PBEsol predicts that Zr3PtRhPdAlIn2 (Pm) (remark: doubtful: the cell and its end members may not have kept one structure) has a mixing energy relative to Zr3Rh2PdAlIn2 and Zr3Pt2PdAlIn2 in the Amm2 structure of -7.772 meV/atom.